{"formula": "LaN6Pa3", "sg": "P2_1/m", "xc": "r²SCAN", "occupation n_5d per La atom": 1.4, "occupied La 5d band center relative to the valence band maximum [eV]": -2.00, "occupation n_4f per La atom": 0.2, "occupied La 4f band center relative to the valence band maximum [eV]": -1.27, "occupation n_6d per Pa atom": 1.9, "occupied Pa 6d band center relative to the valence band maximum [eV]": -2.90}
{"formula": "BrHfI5Tl2", "sg": "I4mm", "xc": "HSE", "calculated band-gap energy [eV]": 2.65}